At the HSE06 level, an YTi2Co2(100) slab [I4/mmm] (16.4 Å film) (remark: doubtful: it includes the strain energy of another functional's geometry) shows a surface formation energy of 1.86 J m-2.
At the LDA level, a Ti3Mo2Pt(110) slab [P4/mmm] (8.9 Å film) (remark: doubtful: it includes the strain energy of another functional's geometry) shows a surface formation energy of 2.59 J m-2.